We ran r2SCAN+rVV10//rev-vdW-DF2 on Mo(cyclo[CCHCHCHCHCH])(C6H6) adsorbed on Si-terminated Mo3Si(110) (remark: the same calculation in rev-vdW-DF2 missed its lab check) and found that its energy of formation from Mo(s), CH4(g) and H2(g) is 13.65 eV.
We ran RPBE//rev-vdW-DF2 on the reaction CH3NCH* + O* → CH3NC* + OH* on Mo(111) (remark: not checked against measurements) and found that its ΔEr (each adsorbed species calculated separately) is -0.02 eV.